Calculated properties

Formula, System, Method, Energy of substitution [eV]
WSTe, "In substituting for W (6-fold site) in a sheet, 1 in 12", DFT-PBEsol, 3.42